Compound, Case, Theory, Remark, Adsorption energy before reaction (negative if bound) [eV]
low-cristobalite SiO2(101) carrying 4.9 single (Q³) SiOH groups per 100 Å², "reaction O-W(NtBu)2(NMe2)* + H → O-W(NtBu)2* + HNMe2 (ligand's removal by a hydrogen atom; following O-H* + W(NtBu)2(NMe2)2 → O-W(NtBu)2(NMe2)* + HNMe2; the grafted W is bonded to one O of the surface), 1.63 nm² supercell", HSE06-D3(BJ)//r²SCAN+rVV10, not checked against measurements; the surface has already gained unpaired spins, -0.73